First-principles data

HSE06 run on K2AuH5 [I4mm] finished: mass per unit volume = 3.301 g/cc, average nearest-neighbour interatomic distance = 1.978 Å, lattice parameter a = 5.717 Å, cell parameter along the c axis = 8.625 Å, K-site bond length averaged over the 10 nearest neighbours = 2.958 Å
r2SCAN+rVV10 run on trigonal SnBi4Se7 [P-3m1, #164] finished: mass per unit volume = 7.283 g/cc, average nearest-neighbour interatomic distance = 2.903 Å, lattice parameter a = 4.157 Å, cell parameter along the c axis = 22.96 Å, average distance from the Se site to the atoms in its nearest-neighbour shell = 2.971 Å [experiment: SnBi4Se7 (trigonal): density = 7.324 g/cm³ (calculated from X-ray cell)]